Computed values

* rhombohedral Ga6AlAsSb6 in R3m, no. 160, ε_biax = +2% in the (0001) plane: PET-OMAD-S (machine-learned potential) strain energy 7.322 meV atom⁻¹, mean biaxial stress (tension positive) 2.025 GPa